crystal  case  functional  remark  C 1s CLS (ref.: C bonded to 3 H and 1 C in gaseous Hf(NMeEt)4) [eV]  initial-state part of the C 1s shift (relative to C bonded to 3 H and C in gaseous Hf(NEtMe)4) [eV]  final-state (screening) part of the C 1s shift (relative to C bonded to 3 H and C in gaseous Hf(NEtMe)4) [eV]
amorphous SiO2 with 4.1 Si-CH3 per nm²  C atom (in a molecule with no bond to the surface; bonded to 3 H and C; one of 4 alike) of intact adsorbed Hf(NEtMe)4, coverage 0.69 per nm²  r²SCAN ΔSCF on r²SCAN+rVV10 geometries  not checked against measurements; one small patch, and a learned potential made the glass  -0.80  -0.19  -0.61